Calculated properties

[optPBE-vdW] ordered CuGaS0.5Se1.5 (C2, monoclinic): mean atomic volume = 22.1 Å^3/atom